Simulation summary

1. Ga3PAs2 (P6_3mc, No. 186), under biaxial strain of +0.8% in the (10-10) plane: LAK (remark: doubtful) electron effective mass m* 0.19 m0